Relaxed structures from a DFT study of Al on Si's site next to B on Si's site in HfSiO4 (I41/amd)

They can include metastable forms and reference structures, such as a clean host or a free molecule. Learned potentials proposed many of the starting structures, and made any amorphous part.

A periodic cell (AlBHf30O120Si28, charge -2), relaxed in DD-r2SCAN (26.9% exact exchange):
180
Lattice="9.8282 3.2761 8.9057 3.2761 -9.8282 -8.9057 -3.2761 9.8282 -8.9057" pbc="T T T"
O -0.002 1.19 -15.91
O 1.215 -3.269 -14.416
O 1.205 -0.008 -13.775
Hf 3.284 0.007 -13.358
Si 0.007 3.273 -13.364
O 3.281 -2.069 -12.943
O 3.273 2.066 -12.941
O 0.002 2.066 -12.298
O 0.008 4.481 -12.296
Si 3.278 -3.281 -11.88
Si 3.276 3.281 -11.882
O 2.07 -0.001 -11.459
O 4.48 -0.01 -11.451
O -2.053 6.528 -11.44
O 2.072 -3.271 -10.81
O 4.483 -3.283 -10.811
O 2.063 3.285 -10.818
O 4.464 3.271 -10.793
Si 3.254 -6.563 -10.406
Si 3.274 -0.003 -10.387
Hf -0.009 3.276 -10.394
Hf 6.553 3.288 -10.409
O 6.547 -1.213 -9.952
O 0.024 1.207 -9.989
O 0.015 5.346 -9.974
O 6.559 1.203 -9.915
O 3.253 -7.768 -9.33
O 3.255 -5.353 -9.334
O 3.275 -1.211 -9.319
O 3.274 1.205 -9.318
O 3.299 5.36 -9.329
Hf 3.277 -3.284 -8.909
Si 0.01 -0.002 -8.923
Si 6.555 -0.013 -8.877
Hf 3.282 3.283 -8.914
Si 0.005 6.551 -8.905
O 1.214 -3.279 -8.487
O 5.335 -3.274 -8.49
O 1.219 3.282 -8.494
O 5.333 3.274 -8.472
O 7.764 3.268 -8.468
O 5.328 -6.559 -7.861
O 1.216 -0.008 -7.853
O 5.342 -0.012 -7.816
O 7.761 -0.028 -7.808
O -1.198 6.54 -7.831
O 1.217 6.56 -7.844
Hf 3.272 -6.564 -7.424
Si 6.545 -3.272 -7.425
Hf 3.27 -0.001 -7.412
Si 0.011 3.279 -7.427
Si 6.547 3.275 -7.417
Hf 3.287 6.567 -7.426
O 3.282 -4.488 -7.006
O 3.283 -2.074 -7.002
O 9.829 2.04 -6.996
O 3.267 2.072 -7.003
O 3.268 4.492 -7.005
O 6.533 -4.482 -6.368
O 6.545 -2.064 -6.358
O 0.02 2.07 -6.368
O 0.01 4.49 -6.367
O 0.003 8.617 -6.357
O 6.544 2.07 -6.343
O 6.545 4.484 -6.345
Hf 6.582 -6.551 -5.968
Si 3.299 -3.282 -5.932
Hf 6.554 0 -5.925
Si 3.252 3.283 -5.936
Si 9.824 3.253 -5.939
Hf 0.004 6.55 -5.938
Hf 6.553 6.556 -5.928
O 4.481 -6.558 -5.53
O 2.071 -0.006 -5.524
O 4.485 0.002 -5.512
O 8.619 0.01 -5.503
O 8.62 6.547 -5.517
O 2.07 6.563 -5.524
O 4.483 6.56 -5.518
O 8.69 -3.278 -4.962
O 2.087 -3.283 -4.864
O 4.51 -3.277 -4.87
O 2.042 3.281 -4.874
O 4.466 3.28 -4.869
O 8.614 3.272 -4.867
O 2.07 9.84 -4.869
Hf 6.65 -3.28 -4.493
Si 3.27 -0.002 -4.454
Hf -0.098 3.267 -4.494
Si 3.274 6.564 -4.452
Si 9.832 0 -4.446
Hf 6.539 3.287 -4.44
O 6.568 -5.341 -4.044
O 6.564 -1.201 -4.039
O -0.018 1.202 -4.041
O 6.546 1.217 -4.024
O -0.008 5.344 -4.046
O 6.548 5.351 -4.027
O 6.558 7.755 -4.028
O 3.277 -1.208 -3.384
O 9.832 -1.187 -3.372
O 3.273 1.207 -3.389
O 9.829 1.218 -3.39
O 3.27 5.347 -3.397
O 3.273 7.763 -3.382
O 9.827 -5.32 -3.275
Hf 9.828 -3.31 -3.079
Hf 3.305 -3.28 -2.974
Si 6.553 0.002 -2.964
Hf 3.243 3.281 -2.981
Hf 9.825 3.275 -2.97
Si 6.553 6.554 -2.942
Hf 3.285 9.863 -2.933
O 7.772 -3.258 -2.581
O 11.882 -3.272 -2.583
O 1.188 3.267 -2.559
O 5.358 -3.268 -2.55
O 5.333 3.301 -2.541
O 7.75 3.302 -2.539
O 5.363 9.793 -2.529
O 1.214 -0.002 -1.909
O 5.342 -0.002 -1.903
O 7.759 0.013 -1.897
O 5.337 6.555 -1.894
O 7.772 6.553 -1.897
Si 6.572 -3.26 -1.497
Hf 3.273 0 -1.488
Hf 9.829 -0.019 -1.49
Si 6.54 3.301 -1.462
Hf 3.289 6.559 -1.491
Si 6.57 9.801 -1.459
O 3.278 -2.068 -1.065
O 9.831 -2.056 -1.059
O 3.257 2.067 -1.085
O 9.84 2.065 -1.082
O 3.242 4.486 -1.089
O 9.827 -4.492 -1.015
O 6.572 -2.055 -0.421
O 6.543 2.077 -0.424
O 6.547 4.507 -0.386
O 6.564 8.6 -0.372
O 6.564 11.014 -0.405
Si 9.83 -3.265 -0.001
Hf 6.556 0.033 0.013
Si 3.258 3.279 -0.023
Hf 6.542 13.076 0.003
Hf 6.553 6.547 0.146
O 2.066 -0.008 0.412
O 4.479 0.001 0.413
O 8.628 0.003 0.422
O 4.463 6.554 0.41
O 8.644 6.553 0.407
O 4.47 3.29 1.021
O 8.626 3.287 1.025
O 8.626 -3.253 1.082
O 11.033 -3.26 1.083
Si 3.272 -0.005 1.48
Si 9.836 -0.002 1.487
Hf 6.549 3.36 1.545
Hf 6.556 9.738 1.531
O 6.555 -1.196 1.909
O 6.556 1.214 1.89
O 6.553 5.43 1.989
O 6.555 7.698 2.004
O 3.26 1.2 2.546
O 9.835 -1.206 2.562
O 9.849 1.201 2.553
Hf 9.793 3.273 2.944
Si 6.559 0.023 2.974
B 6.553 6.553 2.975
O 5.293 3.264 3.292
O 7.808 3.264 3.294
O 7.692 6.549 3.943
O 7.769 0.01 4.042
Hf 9.835 -0.003 4.466
Al 6.55 3.273 4.455
O 9.833 2.056 4.879
O 6.555 2.019 5.627
Si 9.826 3.272 5.934
O 8.64 3.261 7.025

A periodic cell (AlBHf30O120Si28), relaxed in r2SCAN:
180
Lattice="9.8719 3.2906 8.956 3.2906 -9.8719 -8.956 -3.2906 9.8719 -8.956" pbc="T T T"
O -0.002 1.23 -16.007
Si -0.004 0.036 -14.918
O 1.193 -3.348 -14.548
O 1.216 0.013 -13.857
Hf 3.298 0.004 -13.438
Si 0.009 3.294 -13.437
O 3.271 -2.081 -13.029
O 3.318 2.077 -13.03
O 0.002 2.076 -12.365
O 0.003 4.505 -12.356
Si 3.283 -3.291 -11.946
Hf 0.002 -0.002 -11.948
Si 3.301 3.288 -11.949
O 2.078 0.003 -11.534
O 4.502 -0.015 -11.524
O -2.071 6.564 -11.5
O 2.076 -3.288 -10.864
O 4.5 -3.288 -10.871
O 2.075 3.286 -10.88
O 4.489 3.282 -10.846
Si 3.288 -0.004 -10.451
Hf 0.02 3.289 -10.459
Hf 6.578 3.289 -10.467
Si 3.301 -6.562 -10.448
O 0.017 1.214 -10.05
O 6.583 -1.226 -10.015
O 6.584 1.206 -9.987
O -0.001 5.363 -10.03
O 3.301 -7.776 -9.37
O 3.303 -5.353 -9.366
O 3.289 -1.216 -9.372
O 3.287 1.207 -9.37
O 3.281 5.356 -9.363
Hf 3.283 -9.831 -8.98
Si 0.012 -0.008 -8.984
Hf 3.294 3.28 -8.954
Si -0.005 6.578 -8.957
Hf 3.295 -3.284 -8.949
Si 6.584 -0.016 -8.938
O 1.218 -3.285 -8.539
O 5.381 -3.286 -8.539
O 1.201 3.292 -8.544
O 5.358 3.277 -8.524
O 7.809 3.282 -8.523
O 5.37 -6.576 -7.888
O 1.214 -0.002 -7.894
O 5.373 -0.022 -7.858
O 7.811 -0.017 -7.869
O -1.229 6.58 -7.885
O 1.203 6.572 -7.873
Hf 3.3 -6.562 -7.454
Si 6.612 -3.29 -7.476
Hf 3.284 -0.003 -7.46
Si -0.027 3.294 -7.478
Si 6.582 3.283 -7.464
Hf 3.289 6.56 -7.457
O 3.297 -4.496 -7.04
O 3.296 -2.073 -7.042
O 3.283 2.068 -7.043
O 9.872 2.1 -7.041
O 3.283 4.495 -7.039
O 6.608 -4.501 -6.4
O 6.62 -2.081 -6.392
O -0.024 2.083 -6.404
O 6.591 2.067 -6.381
O -0.037 4.505 -6.397
O 6.577 4.498 -6.385
O -0.015 8.649 -6.396
Hf 6.611 -6.579 -6.004
Si 3.306 -3.284 -5.961
Hf 6.57 -0.011 -5.966
Si 3.274 3.28 -5.965
Hf 0.007 6.575 -5.972
Hf 6.583 6.583 -5.975
O 4.51 -6.573 -5.556
O 8.677 -0.055 -5.586
O 2.073 -0.001 -5.558
O 2.073 6.575 -5.552
O 4.506 -0.007 -5.546
O 4.504 6.575 -5.548
O 8.659 6.585 -5.547
O 2.087 -3.286 -4.886
O 4.527 -3.287 -4.895
O 2.053 3.286 -4.899
O 4.495 3.279 -4.89
O 8.651 3.3 -4.894
O 2.073 9.86 -4.9
O 8.724 -3.295 -4.838
Hf 6.629 -3.302 -4.488
Si 3.282 -0.004 -4.481
Si 9.872 -0.032 -4.477
Hf -0.048 3.286 -4.489
Hf 6.571 3.287 -4.475
Si 3.289 6.583 -4.474
O 6.605 -5.368 -4.068
O 6.591 -1.22 -4.07
O -0.022 1.218 -4.073
O 6.596 1.211 -4.056
O -0.011 5.367 -4.069
O 6.58 5.362 -4.075
O 6.585 7.8 -4.075
O 3.284 -1.217 -3.401
O 9.875 -1.21 -3.376
O 3.294 1.211 -3.407
O 9.869 1.216 -3.442
O 3.288 5.363 -3.406
O 3.289 7.793 -3.399
O 9.871 -5.332 -3.271
Hf 3.301 -3.292 -2.985
Si 6.585 -0.011 -2.988
Hf 3.276 3.289 -2.992
Si 6.583 6.581 -3.018
Hf 3.293 9.907 -2.953
Hf 9.871 -3.328 -2.924
O 5.362 -3.303 -2.569
O 7.785 -3.288 -2.552
O 11.956 -3.272 -2.553
O 1.212 3.297 -2.578
O 5.365 3.312 -2.548
O 7.793 3.312 -2.548
O 5.378 9.841 -2.54
O 1.217 0.007 -1.926
O 5.366 -0.019 -1.918
O 7.795 -0.016 -1.908
O 5.377 6.579 -1.929
O 7.789 6.58 -1.93
Si 6.569 -3.308 -1.489
Hf 3.287 -0.003 -1.502
Hf 9.877 -0.011 -1.499
Si 6.579 3.294 -1.468
Hf 3.274 6.585 -1.506
Si 6.589 9.864 -1.467
O 3.291 -2.078 -1.073
O 3.267 2.072 -1.095
O 9.892 2.071 -1.108
O 3.272 4.508 -1.092
O 9.874 -4.509 -1.002
O 9.872 -2.068 -1.043
O 6.567 -2.095 -0.41
O 6.578 2.045 -0.429
O 6.586 11.098 -0.404
O 6.582 4.491 -0.341
O 6.587 8.671 -0.337
Hf 6.582 6.577 -0.103
Si 9.874 -3.279 0.032
Hf 6.582 -0.04 -0.017
Si 3.28 3.289 -0.024
O 2.069 -0.003 0.409
O 4.505 -0.008 0.41
O 8.655 0 0.416
O 4.524 6.58 0.386
O 8.641 6.583 0.383
O 4.513 3.276 1.014
O 8.652 3.271 1.012
O 8.654 -3.276 1.101
O 11.092 -3.27 1.102
Si 3.287 -0.006 1.484
Si 9.873 0.001 1.491
Hf 6.582 3.146 1.512
Hf 6.58 9.995 1.502
O 6.582 -1.241 1.914
O 6.584 1.161 1.897
O 6.582 5.856 2.02
O 6.582 7.39 2.047
O 9.876 -1.209 2.572
O 3.295 1.208 2.557
O 9.871 1.215 2.565
Hf 9.846 3.297 2.95
Si 6.587 -0.043 3.002
O 5.352 3.351 3.256
O 7.814 3.354 3.255
B 6.581 6.591 3.353
O 7.805 -0.007 4.065
O 7.73 6.576 4.117
Hf 9.876 0.008 4.48
Al 6.584 3.319 4.477
O 9.848 2.076 4.892
O 6.588 2.032 5.632
Si 9.865 3.296 5.96
O 8.675 3.298 7.064

A periodic cell (AlBHf30O120Si28, charge -2), relaxed in r2SCAN:
180
Lattice="9.8719 3.2906 8.956 3.2906 -9.8719 -8.956 -3.2906 9.8719 -8.956" pbc="T T T"
O -0.003 1.197 -16.002
O 1.222 -3.284 -14.499
O 1.212 -0.008 -13.851
Hf 3.298 0.007 -13.434
Si 0.007 3.288 -13.44
O 3.295 -2.076 -13.019
O 3.289 2.073 -13.016
O 0.002 2.073 -12.365
O 0.008 4.503 -12.364
Si 3.292 -3.295 -11.947
Si 3.291 3.296 -11.95
O 2.077 -0.001 -11.526
O 4.502 -0.01 -11.517
O -2.06 6.557 -11.507
O 2.079 -3.285 -10.869
O 4.505 -3.297 -10.87
O 2.071 3.3 -10.877
O 4.487 3.286 -10.852
Si 3.269 -6.592 -10.464
Hf -0.009 3.291 -10.453
Hf 6.582 3.302 -10.467
Si 3.289 -0.002 -10.445
O 6.576 -1.221 -10.01
O 0.024 1.215 -10.047
O 6.588 1.21 -9.973
O 0.015 5.368 -10.032
O 3.267 -7.804 -9.38
O 3.269 -5.374 -9.385
O 3.289 -1.218 -9.37
O 3.289 1.212 -9.369
O 3.314 5.381 -9.38
Hf 3.292 -3.298 -8.96
Si 0.01 -0.002 -8.973
Hf 3.297 3.298 -8.964
Si 0.004 6.581 -8.956
Si 6.584 -0.013 -8.928
O 1.221 -3.294 -8.537
O 5.356 -3.288 -8.54
O 1.227 3.297 -8.544
O 5.355 3.288 -8.522
O 7.801 3.283 -8.518
O 5.349 -6.587 -7.904
O 1.223 -0.007 -7.896
O 5.364 -0.012 -7.858
O 7.798 -0.028 -7.851
O -1.206 6.569 -7.873
O 1.224 6.589 -7.886
Hf 3.287 -6.593 -7.465
Si 6.573 -3.287 -7.467
Hf 3.285 -0.001 -7.453
Si 0.011 3.293 -7.469
Si 6.576 3.29 -7.459
Hf 3.302 6.596 -7.468
O 3.297 -4.51 -7.048
O 3.298 -2.081 -7.043
O 9.872 2.047 -7.038
O 3.282 2.079 -7.044
O 3.283 4.514 -7.047
O 6.563 -4.504 -6.403
O 6.575 -2.072 -6.392
O 0.019 2.077 -6.403
O 6.573 2.077 -6.377
O 0.009 4.512 -6.401
O 6.574 4.506 -6.379
O 0.003 8.653 -6.391
Hf 6.611 -6.58 -6.002
Si 3.314 -3.297 -5.965
Hf 6.583 0 -5.959
Si 3.266 3.297 -5.969
Si 9.868 3.267 -5.972
Hf 0.004 6.579 -5.971
Hf 6.582 6.585 -5.962
O 4.503 -6.587 -5.563
O 2.078 -0.006 -5.557
O 2.077 6.592 -5.558
O 4.505 6.588 -5.551
O 4.507 0.001 -5.545
O 8.655 0.009 -5.536
O 8.656 6.576 -5.55
O 8.727 -3.294 -4.988
O 2.094 -3.297 -4.89
O 4.533 -3.292 -4.895
O 2.048 3.295 -4.899
O 4.488 3.294 -4.895
O 8.651 3.287 -4.893
O 2.077 9.885 -4.894
Hf 6.681 -3.295 -4.519
Si 3.285 -0.002 -4.479
Si 9.876 0 -4.471
Hf -0.1 3.281 -4.52
Hf 6.568 3.301 -4.465
Si 3.288 6.593 -4.477
O 6.598 -5.363 -4.069
O 6.593 -1.208 -4.064
O -0.019 1.209 -4.066
O -0.008 5.366 -4.071
O 6.577 5.372 -4.051
O 6.586 7.792 -4.053
O 6.575 1.224 -4.049
O 3.292 -1.216 -3.401
O 9.876 -1.195 -3.39
O 3.288 1.214 -3.407
O 9.873 1.226 -3.408
O 3.284 5.368 -3.415
O 3.287 7.799 -3.399
O 9.871 -5.342 -3.294
Hf 9.872 -3.326 -3.093
Hf 3.32 -3.295 -2.991
Si 6.582 0.002 -2.981
Hf 3.258 3.295 -2.998
Hf 9.868 3.29 -2.987
Si 6.582 6.583 -2.959
Hf 3.299 9.907 -2.949
O 5.379 -3.283 -2.566
O 7.808 -3.273 -2.597
O 11.933 -3.286 -2.599
O 1.196 3.281 -2.574
O 5.355 3.316 -2.558
O 7.786 3.317 -2.555
O 5.385 9.836 -2.545
O 1.221 -0.002 -1.918
O 5.363 -0.002 -1.912
O 7.796 0.013 -1.906
O 5.359 6.583 -1.903
O 7.808 6.582 -1.906
Si 6.601 -3.275 -1.506
Hf 3.288 0 -1.496
Hf 9.873 -0.019 -1.499
Si 6.569 3.316 -1.471
Hf 3.304 6.588 -1.5
Si 6.599 9.844 -1.467
O 3.292 -2.076 -1.073
O 9.875 -2.064 -1.067
O 3.272 2.074 -1.093
O 9.884 2.073 -1.09
O 3.257 4.509 -1.097
O 9.871 -4.513 -1.023
O 6.601 -2.062 -0.421
O 6.573 2.084 -0.425
O 6.576 4.529 -0.386
O 6.593 8.637 -0.371
O 6.593 11.066 -0.406
Si 9.874 -3.279 0
Hf 6.585 0.033 0.013
Si 3.273 3.294 -0.023
Hf 6.571 13.134 0.003
Hf 6.582 6.576 0.145
O 2.073 -0.008 0.412
O 4.501 0.001 0.413
O 8.664 0.003 0.422
O 4.486 6.583 0.411
O 8.679 6.582 0.409
O 4.492 3.304 1.029
O 8.662 3.301 1.033
O 8.662 -3.267 1.09
O 11.085 -3.274 1.091
Si 3.286 -0.005 1.489
Si 9.88 -0.002 1.495
Hf 6.585 9.78 1.54
Hf 6.578 3.377 1.553
O 6.584 -1.204 1.918
O 6.585 1.223 1.899
O 6.582 5.453 2
O 6.584 7.733 2.015
O 9.878 -1.213 2.578
O 3.275 1.207 2.562
O 9.893 1.209 2.569
Si 6.588 0.023 2.991
Hf 9.837 3.288 2.959
B 6.582 6.581 2.992
O 5.315 3.28 3.31
O 7.844 3.28 3.312
O 7.727 6.578 3.967
O 7.806 0.011 4.067
Hf 9.879 -0.003 4.491
Al 6.579 3.286 4.481
O 9.876 2.063 4.904
O 6.584 2.026 5.66
Si 9.87 3.287 5.968
O 8.675 3.276 7.065

A periodic cell (AlBHf30O120Si28), relaxed in HSEsol:
180
Lattice="9.8199 3.2733 8.8908 3.2733 -9.8199 -8.8908 -3.2733 9.8199 -8.8908" pbc="T T T"
O -0.002 1.223 -15.895
Si -0.004 0.036 -14.81
O 1.185 -3.327 -14.445
O 1.208 0.012 -13.751
Hf 3.281 0.004 -13.34
Si 0.009 3.277 -13.34
O 3.254 -2.071 -12.938
O 3.299 2.066 -12.94
O 0.002 2.067 -12.27
O 0.003 4.48 -12.261
Si 3.266 -3.274 -11.858
Hf 0.002 -0.002 -11.861
Si 3.284 3.271 -11.862
O 2.068 0.003 -11.454
O 4.477 -0.015 -11.444
O -2.061 6.529 -11.421
O 2.066 -3.27 -10.78
O 4.475 -3.271 -10.786
O 2.066 3.269 -10.796
O 4.465 3.264 -10.762
Si 3.283 -6.527 -10.372
Si 3.271 -0.004 -10.375
Hf 0.02 3.272 -10.384
Hf 6.543 3.27 -10.389
O 0.016 1.207 -9.982
O -0.002 5.335 -9.962
O 6.55 -1.219 -9.947
O 6.55 1.198 -9.917
O 3.284 -7.733 -9.297
O 3.286 -5.326 -9.294
O 3.271 -1.209 -9.299
O 3.27 1.199 -9.297
O 3.263 5.328 -9.29
Hf 3.266 -9.78 -8.914
Hf 3.278 -3.267 -8.884
Si 0.012 -0.007 -8.918
Si 6.55 -0.017 -8.872
Hf 3.276 3.262 -8.889
Si -0.005 6.543 -8.891
O 1.21 -3.267 -8.482
O 5.355 -3.269 -8.482
O 1.193 3.275 -8.487
O 5.331 3.259 -8.466
O 7.766 3.264 -8.465
O 5.343 -6.541 -7.826
O 1.206 -0.002 -7.831
O 5.346 -0.023 -7.796
O 7.769 -0.019 -7.806
O -1.222 6.545 -7.823
O 1.195 6.538 -7.811
Hf 3.282 -6.527 -7.4
Si 6.577 -3.272 -7.422
Hf 3.267 -0.003 -7.406
Si -0.028 3.277 -7.424
Si 6.547 3.265 -7.409
Hf 3.271 6.525 -7.403
O 3.28 -4.47 -6.994
O 3.279 -2.064 -6.996
O 3.266 2.058 -6.997
O 9.82 2.091 -6.996
O 3.265 4.47 -6.993
O -0.025 2.073 -6.353
O 6.574 -4.476 -6.349
O 6.586 -2.071 -6.341
O 6.556 2.057 -6.329
O -0.037 4.481 -6.346
O 6.542 4.473 -6.334
O -0.014 8.605 -6.345
Hf 6.577 -6.545 -5.959
Si 3.289 -3.266 -5.918
Hf 6.537 -0.011 -5.921
Si 3.257 3.262 -5.922
Hf 0.006 6.54 -5.928
Hf 6.548 6.548 -5.932
O 4.486 -6.538 -5.521
O 8.632 -0.052 -5.548
O 2.063 -0.001 -5.522
O 4.481 -0.007 -5.511
O 2.063 6.54 -5.517
O 4.479 6.54 -5.512
O 8.615 6.55 -5.512
O 4.503 -3.269 -4.855
O 2.043 3.269 -4.858
O 8.607 3.282 -4.853
O 2.064 9.807 -4.858
O 2.077 -3.269 -4.845
O 8.678 -3.275 -4.801
O 4.47 3.262 -4.85
Hf 6.593 -3.285 -4.455
Hf -0.048 3.269 -4.456
Si 3.265 -0.004 -4.448
Si 9.82 -0.03 -4.443
Hf 6.536 3.269 -4.442
Si 3.271 6.548 -4.442
O 6.546 5.334 -4.051
O 6.551 7.758 -4.052
O 6.57 -5.341 -4.043
O 6.556 -1.212 -4.045
O -0.021 1.21 -4.048
O 6.56 1.203 -4.03
O -0.01 5.34 -4.044
O 3.266 -1.21 -3.372
O 3.277 1.204 -3.377
O 9.816 1.208 -3.409
O 3.27 5.336 -3.377
O 3.271 7.751 -3.369
O 9.823 -1.203 -3.347
O 9.818 -5.305 -3.243
Hf 3.284 -3.274 -2.964
Si 6.55 -0.012 -2.965
Hf 3.259 3.271 -2.971
Si 6.548 6.546 -2.999
Hf 9.819 -3.309 -2.903
Hf 3.276 9.854 -2.932
O 5.336 -3.286 -2.556
O 1.204 3.28 -2.565
O 7.743 -3.271 -2.539
O 11.894 -3.255 -2.54
O 5.338 3.296 -2.534
O 7.75 3.297 -2.534
O 5.351 9.788 -2.526
O 1.209 0.008 -1.907
O 5.339 -0.02 -1.898
O 7.753 -0.017 -1.89
O 5.35 6.545 -1.913
O 7.747 6.545 -1.914
Si 6.535 -3.291 -1.479
Hf 3.27 -0.003 -1.491
Hf 9.824 -0.009 -1.487
Si 6.544 3.278 -1.456
Hf 3.257 6.55 -1.496
Si 6.554 9.813 -1.456
O 3.273 -2.069 -1.071
O 3.249 2.062 -1.093
O 9.841 2.062 -1.104
O 3.255 4.483 -1.089
O 9.823 -4.484 -0.999
O 9.82 -2.058 -1.041
O 6.532 -2.086 -0.403
O 6.543 2.035 -0.423
O 6.552 11.039 -0.396
O 6.548 4.466 -0.331
O 6.552 8.628 -0.327
Hf 6.547 6.544 -0.106
Si 9.822 -3.262 0.032
Hf 6.547 -0.04 -0.016
Si 3.262 3.271 -0.024
O 2.06 -0.004 0.402
O 4.479 -0.008 0.402
O 8.611 0.001 0.408
O 4.501 6.546 0.378
O 8.595 6.549 0.375
O 4.489 3.258 1.011
O 8.607 3.254 1.009
O 8.61 -3.259 1.097
O 11.033 -3.252 1.098
Si 3.27 -0.006 1.473
Si 9.821 0.001 1.48
Hf 6.548 3.128 1.5
Hf 6.545 9.941 1.492
O 6.548 -1.235 1.895
O 6.55 1.151 1.877
O 6.547 5.851 1.997
O 6.548 7.34 2.026
O 3.278 1.2 2.544
O 9.824 -1.201 2.558
O 9.819 1.207 2.552
Hf 9.794 3.279 2.93
Si 6.553 -0.044 2.98
O 5.326 3.331 3.229
O 7.772 3.333 3.228
B 6.547 6.559 3.33
O 7.763 -0.008 4.041
O 7.689 6.543 4.09
Hf 9.824 0.008 4.448
Al 6.549 3.3 4.445
O 9.797 2.066 4.853
O 6.554 2.023 5.598
Si 9.812 3.279 5.917
O 8.631 3.282 7.018

A periodic cell (AlBHf30O120Si28, charge -1, net moment 1 μB), relaxed in HSEsol:
180
Lattice="9.8199 3.2733 8.8908 3.2733 -9.8199 -8.8908 -3.2733 9.8199 -8.8908" pbc="T T T"
O -0.004 1.197 -15.891
O 1.212 -3.264 -14.399
O 1.203 0 -13.745
Hf 3.278 0.005 -13.337
Si 0.003 3.274 -13.342
O 3.276 -2.065 -12.93
O 3.277 2.066 -12.933
O -0.005 2.069 -12.266
O 0.002 4.479 -12.265
Si 3.274 -3.275 -11.86
Si 3.279 3.278 -11.865
O 2.067 0.002 -11.449
O 4.479 -0.011 -11.439
O -2.053 6.537 -11.433
O 2.071 -3.268 -10.783
O 4.481 -3.277 -10.787
O 2.062 3.281 -10.799
O 4.464 3.267 -10.769
Si 3.256 -6.551 -10.388
Si 3.272 -0.003 -10.371
Hf 0.002 3.27 -10.381
Hf 6.546 3.281 -10.394
O 0.024 1.21 -9.977
O -0.001 5.332 -9.958
O 6.558 -1.22 -9.937
O 6.553 1.201 -9.911
O 3.255 -7.756 -9.308
O 3.258 -5.343 -9.312
O 3.272 -1.21 -9.297
O 3.269 1.203 -9.296
O 3.291 5.342 -9.309
Hf 3.276 -3.278 -8.893
Si 0.013 -0.001 -8.909
Si 6.553 -0.013 -8.864
Hf 3.279 3.272 -8.898
Hf 9.809 3.259 -8.89
Si 0.001 6.543 -8.889
O 1.213 -3.279 -8.482
O 5.349 -3.27 -8.491
O 1.201 3.279 -8.495
O 5.328 3.272 -8.467
O 7.756 3.271 -8.465
O 5.328 -6.55 -7.835
O 1.212 -0.004 -7.828
O 5.339 -0.011 -7.799
O 7.759 -0.024 -7.79
O -1.203 6.536 -7.812
O 1.213 6.55 -7.824
Hf 3.269 -6.554 -7.412
Si 6.546 -3.271 -7.408
Hf 3.271 -0.002 -7.401
Si 0.005 3.274 -7.41
Si 6.541 3.274 -7.405
Hf 3.281 6.542 -7.413
O 3.285 -4.483 -7.003
O 3.283 -2.072 -7
O 9.818 2.048 -6.99
O 3.262 2.066 -6.998
O 3.264 4.48 -7
O 0.015 4.488 -6.35
O 6.536 -4.479 -6.344
O 6.536 -2.06 -6.343
O 0.013 2.068 -6.344
O 6.54 2.069 -6.325
O 6.54 4.482 -6.326
O 0.001 8.609 -6.34
Hf 6.567 -6.55 -5.957
Si 3.295 -3.278 -5.924
Hf 6.547 0.004 -5.918
Si 3.254 3.273 -5.924
Si 9.814 3.261 -5.926
Hf 0.004 6.547 -5.927
Hf 6.546 6.55 -5.922
O 4.478 -6.549 -5.523
O 2.068 -0.006 -5.52
O 4.482 0.002 -5.512
O 8.612 0.011 -5.502
O 4.481 6.547 -5.515
O 8.61 6.546 -5.516
O 2.068 6.551 -5.52
O 8.683 -3.215 -4.953
O 2.083 -3.278 -4.852
O 4.505 -3.274 -4.855
O 2.043 3.276 -4.857
O 2.066 9.819 -4.856
O 4.466 3.274 -4.85
O 8.606 3.274 -4.848
Hf 6.615 -3.272 -4.481
Hf -0.068 3.273 -4.48
Si 3.27 -0.002 -4.447
Si 9.823 0.004 -4.436
Hf 6.536 3.284 -4.431
Si 3.273 6.555 -4.444
O 6.575 -5.335 -4.048
O 6.553 -1.201 -4.042
O -0.03 1.208 -4.046
O 6.541 1.219 -4.022
O -0.004 5.341 -4.046
O 6.544 5.347 -4.023
O 6.552 7.756 -4.028
O 3.275 -1.209 -3.372
O 9.825 -1.187 -3.359
O 3.274 1.206 -3.376
O 9.819 1.219 -3.374
O 3.273 5.342 -3.378
O 3.275 7.754 -3.367
O 9.819 -5.298 -3.281
Hf 3.294 -3.276 -2.968
Hf 9.82 -3.3 -3.023
Si 6.546 0.001 -2.963
Hf 3.249 3.275 -2.972
Hf 9.818 3.275 -2.964
Si 6.548 6.554 -2.947
Hf 3.28 9.856 -2.929
O 5.35 -3.277 -2.56
O 7.762 -3.261 -2.587
O 11.875 -3.264 -2.586
O 1.19 3.268 -2.567
O 5.331 3.307 -2.531
O 7.745 3.308 -2.529
O 5.355 9.799 -2.538
O 1.21 0 -1.904
O 5.337 -0.008 -1.892
O 7.752 0.005 -1.889
O 5.344 6.556 -1.871
O 7.755 6.557 -1.873
Si 6.562 -3.274 -1.499
Hf 3.267 -0.003 -1.487
Hf 9.824 -0.012 -1.488
Hf 3.276 6.549 -1.492
Si 6.561 9.816 -1.466
Si 6.537 3.308 -1.449
O 3.276 -2.071 -1.073
O 9.82 -2.059 -1.07
O 3.251 2.064 -1.09
O 9.835 2.064 -1.086
O 3.241 4.484 -1.091
O 9.819 -4.482 -1.031
O 6.563 -2.069 -0.42
O 6.54 2.067 -0.412
O 6.557 8.609 -0.378
O 6.556 11.016 -0.393
O 6.543 4.5 -0.34
Si 9.821 -3.263 0.002
Hf 6.549 -0.007 -0.007
Si 3.254 3.275 -0.023
Hf 6.548 6.583 0.056
O 2.063 -0.008 0.401
O 4.479 -0.004 0.403
O 8.616 -0.002 0.41
O 4.499 6.513 0.436
O 8.6 6.514 0.433
O 4.474 3.283 1.019
O 8.612 3.283 1.023
O 8.615 -3.256 1.085
O 11.025 -3.256 1.086
Si 3.269 -0.006 1.475
Si 9.826 -0.005 1.481
Hf 6.544 3.21 1.515
Hf 6.55 9.768 1.527
O 6.548 -1.22 1.893
O 6.549 1.172 1.874
O 6.549 7.696 1.986
O 6.547 5.424 2.092
O 3.263 1.2 2.544
O 9.825 -1.206 2.562
O 9.834 1.201 2.55
Hf 9.795 3.269 2.938
Si 6.551 -0.018 2.973
B 6.548 6.695 3.048
O 5.299 3.257 3.255
O 7.791 3.257 3.257
O 7.686 6.603 3.937
O 7.763 -0.001 4.039
Al 6.544 3.278 4.44
Hf 9.827 0.003 4.452
O 9.817 2.062 4.855
O 6.548 2.023 5.615
Si 9.813 3.275 5.921
O 8.627 3.264 7.016
